r²SCAN predicts that HfTa2Pt2S10 [C2/m] (P = 4.5 GPa) has an electronic DOS in a window of about ±0.4 eV centered on the Fermi energy of 0.282 states/eV per atom.